* InGaZnO₄ (amorphous, quench rate = 3 K/ps), O atom (bonded to 3 In and 1 Zn; 3.40 Å from the defect) at an O vacancy holding two H (charge 0; as two H on metals; the missing O was bonded to 2 In and 1 Zn; nearest metals In at 2.0 Å, In at 2.1 Å, Zn at 2.2 Å, Ga at 2.9 Å and Zn at 3.3 Å): r2SCAN (remark: such values missed their lab check; a learned potential made the glass) quadrupole coupling C_Q of ¹⁷O -2.64 MHz, field-gradient asymmetry η 0.34